Task: estimate the r2SCAN+rVV10 result for the reaction P=O + H2 → P(H)-OH of one molecule with one P=O bond in P2O5-SiO2 glass with an atomic ratio Si:P of 8:1 (model composition Si32P4O74) (at one 1.45 Å bond picked as typical, with the attacked P bonded to O at 1.45, O at 1.57, O at 1.57 and O at 1.58 Å, and the double bond's O to 1 P, at the transition state) (remark: the glass is a bond-switching model).
Answer: Bader charge on the attacked P atom 3.66 e, Bader net atomic charge q(O) of the double-bond oxygen -1.40 e, partial charge (Bader) on the attacking H of the molecule -0.42 e and net Bader charge on the transferring H 0.45 e